At the DFT (r2SCAN) level, tetragonal FeAg8 (I4/mmm) (remark: not the ground state) shows a magnetic moment per atom of 0.34 μ_B/atom.

According to MACE-MPA-0 (machine-learned potential), Pt5Ni3 (Cmmm) has a formation energy of -0.07 eV/atom.

According to DFT (LDA), trigonal Co7Rh5 (P3m1) has a magnetic moment per atom of 1.17 μ_B/atom.

At the SCAN level, Au2SiSe3 (Cmc21) shows an atomic volume of 26.4 Å^3/atom.

According to DFT (r2SCAN), AuSbSn (R-3m) (remark: doubtful: it relaxed to a cell whose proportions differ from the given one's by over 8%) has an electronic DOS in a window of about ±0.2 eV centered on the Fermi energy of 0.399 states/eV per atom.

According to PET-OMat-S (machine-learned potential), In4AsSb3 (Pc) has an atomic volume of 34.7 Å^3/atom.

At the DFT (r2SCAN) level, Ga2PAs (P4/mmm) (on the lattice of In2PAs) shows a mean nearest-neighbour (NN) spacing of 2.796 Å and a mean bond length between the Ga site and its 6 nearest neighbours of 2.797 Å.

According to optB88-vdW, NiAs-type MoN (P63/mmc) (+3.6% shear strain between [11-20] and [1-100]) has an electronic DOS in a window of about ±0.2 eV centered on the Fermi energy of 0.500 states/eV per atom, a mean Fermi speed of 6.550 10⁵ m/s, a strain energy of 7.338 meV per atom and a τ of 6.497 GPa.

At the mBEEF level, Cd7S5Se2 (C2/m) shows a calculated smallest direct gap of 0.672 eV.

At the DD-RSH-CAM level, trigonal CsScSe2O8 (P-3m1) (with the lattice vectors of ScTlSe2O8) shows a calculated band gap of 8.56 eV.

According to hybrid DFT (HSE06), monoclinic PbCdMg2SeTe3 (Pm) has a calculated smallest direct gap of 2.316 eV and a hole effective mass (harmonic mean over directions) of 0.621 m_e.

At the hybrid DFT (HSE06) level, Mg4HgS5 (R-3m) shows a calculated band gap of 1.76 eV.

At the RPA@r²SCAN level, Hf2ReS5Te (Cm) shows a formation energy of -1.15 eV/atom.

According to hybrid DFT (HSE06), tetragonal ZnCdBe2Se4 (I-42m) (remark: doubtful: it includes the strain energy of another functional's geometry) has a formation energy of -0.81 eV/atom.

According to DFT (r2SCAN), hexagonal CdHf4C2As (P-6m2) has an electronic DOS in a window of about ±0.2 eV centered on the Fermi energy of 0.440 states/eV per atom.

According to hybrid DFT (HSE06), monoclinic CoCuP2O7 (C2) (at 8 GPa) (remark: doubtful) has a magnetic moment per atom of 0.36 μ_B/atom.

At the DFT (r2SCAN) level, trigonal VBaAsO6 (P312) shows an atomic volume of 13.8 Å^3/atom.

At the DFT (r2SCAN) level, monoclinic Al6Ag3Ni2Co (Pm) shows an atomic volume of 13.8 Å^3/atom.

According to MS-PBEl, Au5Sn (R32) (+1.5% shear strain between [0001] and [1-100]) has an electronic DOS in a window of about ±0.2 eV centered on the Fermi energy of 0.265 states/eV per atom and a τ of 0.525 GPa.

At the AM05 level, cubic Na2Se (Pn-3m) shows an effective mass of electrons of 0.31 m_e.

According to DFT (r2SCAN), monoclinic Nb2Ta2SrO11 (Cm) has an effective mass of electrons of 3.59 m_e.

At the DFT-PBEsol level, tetragonal Zn2BeMgSe4 (I-42m) shows a min. optical phonon freq. at Γ (imag. as negative) of 76.92 1/cm.

At the DFT-PBEsol level, rhombohedral Be2KBO3F2 (R-3c) shows a formation energy of -2.88 eV/atom.

At the DFT (r2SCAN) level, Mn8Sn (I4/mmm) shows a theoretical density of 8.913 g/cc, a mean nearest-neighbour (NN) spacing of 2.318 Å, a unit-cell parameter a of 7.618 Å, a lattice parameter c of 3.584 Å and a mean bond length between the Mn site and its 12 nearest neighbours of 2.526 Å.

According to rVV10, monoclinic SnSeTe (C2/m) has an electronic DOS in a window of about ±0.2 eV centered on the Fermi energy of 0.537 states/eV per atom, a G_VRH of 11.83 GPa, a modulus of elasticity (Hill average) of 32.59 GPa, a Poisson's ratio (Voigt–Reuss–Hill average) of 0.377, an aggregate compressional wave velocity VP of 3.143 km/s and an isotropic aggregate VS of 1.397 km/s.

At the PET-OMat-S (machine-learned potential) level, In8P3Sb5 (Cm) (Cm order with 54% unlike pairs) shows a formation energy of -0.13 eV/atom.

At the r²SCAN+rVV10 level, monoclinic PtTe2O8 (C2/m) shows a theoretical density of 6.137 g/cc, a mean nearest-neighbour (NN) spacing of 1.857 Å, a unit-cell parameter a of 10.13 Å, a lattice parameter c of 5.072 Å, a cell angle beta (conventional cell) of 105.0 ° and a mean bond length between the Te site and its 4 nearest neighbours of 1.859 Å.

According to WC, tetragonal Zn2Pt3V (P4/mmm) has an electronic DOS in a window of about ±0.2 eV centered on the Fermi energy of 0.508 states/eV per atom.

According to DFT (LDA), tetragonal Sc2Sr2O5 (P4/mmm) ((100)-plane biaxial strain: -2.25%) has an atomic volume of 13.5 Å^3/atom.

According to DFT (r2SCAN), γ′-AlNi3 has an atomic volume of 11.0 Å^3/atom.

According to HISS, tetragonal Sn4FeSc2Ge2 (I4/mmm) has an atomic volume of 20.7 Å^3/atom.

At the SevenNet-l3i5 (machine-learned potential) level, tetragonal Ga2PdCo2IrMn2 (P-4m2) (remark: without LO-TO splitting) shows an ω_max(Γ) of 246 1/cm.